Compound & System & Theory & Remark & Result \\
\hline
oxygen interstitial near the heterointerface of an amorphous HfO$_2$ film on amorphous InGaZnO$_4$ & d = 3.8 Å from interface 1 into the a-HfO$_2$, bonded to 3 Hf (charge +2), bonded to 1 Ga, 2 Hf and 1 In (charge -2) & TASK & one site in one model; the defect moves or rebonds away from this site; its depth differs with its charge; the same calculation in HSE06 missed its lab check & 0/-2 trap level above the valence band edge of amorphous InGaZnO$_4$ 1.14 eV \\
In-on-Si substitutional defect near the amorphous SiO$_2$/amorphous InGaZnO$_4$ heterointerface & distance to interface 1 = 1.4 Å, in a-SiO$_2$, O coordination number 4 & HSE06 & one site in one model; this method missed its lab check & +1/0 trap level above the valence band edge of amorphous InGaZnO$_4$ 0.37 eV; separation between the amorphous InGaZnO$_4$ conduction-band edge and the +1/0 trap level, E$_C$ − E$_t$ 2.25 eV; +1/0 trap level above the valence band edge of amorphous SiO$_2$ 0.84 eV; separation between the amorphous SiO$_2$ conduction-band edge and the +1/0 trap level, E$_C$ − E$_t$ 6.63 eV; 0/-1 trap level above the valence band edge of amorphous InGaZnO$_4$ 0.68 eV; separation between the amorphous InGaZnO$_4$ conduction-band edge and the 0/-1 trap level, E$_C$ − E$_t$ 1.94 eV \\